Simulation summary

PBEsol, quasi-harmonic to first order gives TlAl2AsO6 in P312 an α_L (directional mean, 300 K, PBEsol) of 14.0 ppm/K, a GGA-PBEsol mean Grüneisen coefficient at 300 K of 1.22, a (∂P/∂T)_V at 300 K from PBEsol of 2.56 MPa/K, an α_a at 300 K (PBEsol) of 6.6 ppm/K, a CTE along b at 300 K (PBEsol) of 6.6 ppm/K and an α_c (300 K, PBEsol) of 28.9 ppm/K.

PBEsol, quasi-harmonic to first order gives LiSr2Mg2N3 in P6_3/mmc an α_L (directional mean, 300 K, PBEsol) of 15.1 ppm/K, a linear thermal expansivity α averaged from 300 K to 1000 K using the PBEsol functional of 16.8 ppm/K and a GGA-PBEsol mean Grüneisen coefficient at 300 K of 1.62.